Computed values

Q: What does DFT-LDA give for sodium antimonide (#25) (at p = 2 GPa) (remark: doubtful)?
A: The near-Fermi-level density of states (DOS, window half-width ≈ 0.2 eV) is 0.194 states/eV per atom and the ⟨v_F⟩ is 7.443 10⁵ m/s.

Task: estimate the PW91+SOC result for TiTaS4 (Cmmm).
Answer: near-Fermi-level density of states (DOS, window half-width ≈ 0.2 eV) 0.487 states/eV per atom